Calculated properties

Within DFT (r2SCAN), ordered Cd₀.₂₅Zn₀.₇₅Te (No. 6) is found to have a static dielectric constant of 10.4.
Within DFT (PBEsol), PbSi₄O₉ (No. 5) is found to have a static dielectric constant of 12.9.
LiRhSe₂ (No. 164) was studied in DFT (PBEsol) (remark: doubtful), where its static dielectric constant equals 25.7.
YGaO2Se (P4mm) was studied in DFT (r2SCAN), where its static dielectric constant equals 12.2.
Rb₂LiIrBr₆ (No. 164) (+2.4% biaxial strain in the (11-20) plane, other dimensions held) was studied in DFT (r2SCAN), where its static dielectric constant equals 7.8.
LiCdInSe₃ (No. 8) (+1.2% biaxial strain in the (001) plane) was studied in DFT (r2SCAN), where its static dielectric constant equals 9.2.
Within DFT (PBEsol), Sc4TeSe5 (C2) (remark: doubtful) is found to have a static dielectric constant of 27.3.
Within r2SCAN+D3(BJ), vacancy-ordered double perovskite rubidium hexachlorostannate (-2% uniaxial strain along [001]) is found to have a static dielectric constant of 5.9.